Calculations on the (110) surface of PdNbY [#107] (d_slab = 4.6 Å) with PBE (remark: doubtful: it includes the strain energy of another functional's geometry) yield a γ_surf of 1.29 J/m2.
With PBE+D3(BJ), we obtain for the (100) surface of BaCdSbF [P4/nmm] (7.0 Å film) an electron affinity (EA) of 2.75 eV.
With PBE, we obtain for ordered InP₀.₇₅Sb₀.₂₅ [#156] a unit cell dimension a of 4.322 angstrom and a unit-cell parameter c of 14.24 angstrom.
Calculations on Mo₃CrC₂N₂ [#164] with r2SCAN (remark: doubtful) yield a unit cell dimension a of 2.848 angstrom and a unit-cell parameter c of 11.07 angstrom.
Calculations on a 2D form of In₂SbBi [#99] (1-layer slab) with PBE+D3(BJ) (remark: doubtful) yield a DOS within ~0.2 eV of EF of 0.348 states/eV per atom.
Calculations on the (110) surface of Cr₂Nb₂CN [#99] (d_slab = 6.4 Å) with PBE (remark: doubtful) yield a DOS within ~0.2 eV of EF of 0.622 states/eV per atom.
With r2SCAN, we obtain for InGaAs2 [Amm2] a calculated energy separation between the highest filled and lowest empty states of 0.077 eV.
With LDA, we obtain for the (010) surface of CdSb [#61] (d_slab = 12.2 Å) a ⟨dNN⟩ of 2.762 angstrom, a slab thickness between the outermost nuclei of 10.13 angstrom and a minimum nearest-neighbour distance of 2.731 angstrom.
Calculations on an Al dopant on a B site in a sheet of BSb (1 in every 16 substituted) with PBE yield an electron affinity (EA) of 4.03 eV.
With PBE, we obtain for a neutral C interstitial in CrPdO₂ [#166] (28-atom supercell) (remark: not the ground state) a maximum atomic displacement in the host lattice of 0.137 angstrom.
With PET-OMat-S+D3(BJ) (machine-learned potential), we obtain for a Mg dopant on an Au site in Bi₂AuAgBa₂ [#187] (1 in every 4 substituted) a substitution energy of 0.32 eV.
With MACE-MPA-0 (machine-learned potential), we obtain for TiVO4 [P-421m] a C44 of 89.47 GPa.